Calculated properties

Formula	Space group	Case	Theory	Remark	Result
zinc-blende SiGe	F-43m	P on Si's site next to Sb on Si's site, an ordered alloy	DFT-r2SCAN	P_Si(+1) can rearrange into a lower defect	binding energy (positive if they attract) (P_Si(+1) + Sb_Si(+1) → P_Si–Sb_Si(+2)) -0.27 eV
Ba2Nb2O7	Cmc21	O vacancy defect, on the 4a site, fractional coordinates 0, 0.3, 0.21	DFT-HSE06	further charges may be stable	transition level above valence band (+2/+1) 3.55 eV; transition level below conduction band (+2/+1) 0.71 eV
half-Heusler TaRuSb	-	Sb vacancy defect, under the most favorable growth conditions for the defect	r2SCAN with HSE06 band edges	further charges may be stable	formation energy with Fermi level in mid gap 4.96 eV
WS2	R3m	-	r2SCAN+rVV10	-	layer thickness between outermost nuclei 3.12 Å; layer strain when freed 0.0 %; layer spacing in the crystal 6.24 Å; shortest contact between layers 3.61 Å
Mn5Ga2B2 (100) surface	Cmce	top layer Ga, then 2 Mn	DFT-r2SCAN	-	moment within spheres of topmost atoms (Mn) 3.03 μB
zinc blende ZnSe	F-43m	C_i migration, q = +2	DFT-r2SCAN	-	migration barrier (in all three dimensions) 0.63 eV
tetragonal BaO2	I4/mmm	neutral Ba vacancy defect, in the barium-rich limit	DFT-r2SCAN	-	unrelaxed formation energy 8.27 eV; change of net moment 2 μB
Co3MnO8	R-3m	-	r2SCAN+U+rVV10	-	energy above hull 175 meV/atom; density 4.95 g/cm³